Crystal  System  Method  Remark  Result
SiO2-on-Si3N4 structure  Si atom (bonded to 1 O at 1.57 Å and 3 N at 1.67 to 1.89 Å; 2.5 Å from the defect's centre; 0.4 Å into the amorphous Si3N4 from the interface) at an O vacancy (charge +2; 1.4 Å into the amorphous SiO2 from the interface) in a stack  r2SCAN ΔSCF on HSE06 geometries  atoms' shifts narrowly missed their lab check; one small model of the interface; the frozen core made Si's shifts 12% too large in test molecules  core-level Si 2p binding-energy shift (relative to the same atom without the defect) 1.28 eV
GB diffusion of Ge in fcc Al, Σ9 (221)[1-10] symmetric tilt boundary  -  PBEsol  the same calculation in r2SCAN missed its lab check  energy of the substitutional Ge above the most stable state of Ge there 0.00 eV; energy of the pair of substitutional Ge and a vacancy on Al sites above the most stable state of Ge there 0.50 eV; energy of the Ge interstitial or interstitialcy above the most stable state of Ge there 0.44 eV